First-principles data

Within r2SCAN, rhombohedral Mg2Ni3Cu [R-3m, no. 166] is found to have an E_form of -0.14 eV atom⁻¹.
orthorhombic TmNiGa [Pnma, no. 62] was studied in r2SCAN, where its E_form equals -0.70 eV atom⁻¹.